DFT results

formula; case; theory; remark; length of the shortest aluminum–ruthenium bond [Å]; longest Al-Ru bond distance [Å]; minimum bond distance r_min(Al–Al) [Å]; longest Al–Al bond length [Å]; d(Al–F_ads) [Å]
clean (110)-oriented RuAl surface; "surface Al atom (bonded to 6 Ru and 3 Al, and to F of the adsorbate; level with the adsorbate-free surface's top heavy atom) beside reacted MoF6 (split into F5Mo (on Al and Ru) and F (on Al and Ru)), θ = 1.00 nm⁻²"; r2SCAN+rVV10; other products may be lower; 2.48; 2.80; 2.85; 2.96; 1.76